Q: What does LAK on r2SCAN geometries give for an O atom (bonded to 2 In and 1 Ga; 3.21 Å from the defect) at an O vacancy holding one H (charge -1; as H on metal; the missing O was bonded to 1 In and 2 Ga; nearest metals In at 1.8 Å, Ga at 2.0 Å, Ga at 2.2 Å, Ga at 3.3 Å and Ga at 3.5 Å) in amorphous In-Ga oxide (In:Ga = 1:5) (remark: such values missed their lab check; a learned potential made the glass; metals trap two of the electrons, and in HSE06 such forms are almost never as stable as charge +1)?
A: The NQCC C_Q for ¹⁷O is 3.22 MHz.

Task: estimate the HSE06 on r2SCAN geometries result for an O atom (bonded to 2 Ga and 1 Zn; 2.60 Å from the defect) at an O vacancy holding two H (charge 0; as two H on metals; the missing O was bonded to 2 In and 2 Zn; nearest metals In at 2.2 Å, In at 2.2 Å, Zn at 2.4 Å, Zn at 3.1 Å and Zn at 3.1 Å) in amorphous InGaZnO_x (In/Ga/Zn molar ratio 2/1/3) (remark: such values missed their lab check; a learned potential made the glass).
Answer: NQCC C_Q for ¹⁷O 6.25 MHz

Q: What does LAK on r2SCAN geometries give for an O atom (bonded to 1 In, 2 Ga and 1 Zn; to 2 Ga and 1 Zn without the defect; 2.40 Å from the defect) at interstitial H (charge -1; as H on metal; nearest metals Ga at 1.7 Å, Zn at 1.8 Å, Zn at 2.3 Å, Ga at 2.4 Å and Ga at 3.5 Å) in amorphous InGaZnO_x (In/Ga/Zn molar ratio 1/1/2) (remark: such values missed their lab check; a learned potential made the glass; usually not the lowest form at this charge)?
A: The NQCC C_Q for ¹⁷O is 1.75 MHz.

Task: estimate the DFT-r2SCAN result for an O atom (bonded to 2 In and 1 Ga at 1.83 to 2.22 Å) in amorphous InGaZnO_x (In/Ga/Zn molar ratio 3/2/1) (quenched structure 6, no defects) (remark: such values missed their lab check; a learned potential made the glass).
Answer: NQCC C_Q for ¹⁷O 5.11 MHz and quadrupolar asymmetry 0.23